Mn2Fe5Ni7 (P4/mmm) by PBEsol+SOC => density of states within about 0.4 eV of the Fermi level 1.043 states/eV per atom, largest spin moment on one atom 2.519 μB, largest orbital moment on one atom, in size 0.052 μB
GaAl4P2Sb3 (Cm), (010) surface, 4.2 Å film by DFT-HSE06 => ionization potential 5.72 eV
Li2CaBr4 (C2/m), (110) surface, 8.1 Å film by HISS => ionization potential 8.29 eV
Cr1 Ra1 S2, film, in (001) orientation,, ~9 Å thick, indexed on the ordered crystal's axes by DFT-PBEsol => work function 2.90 eV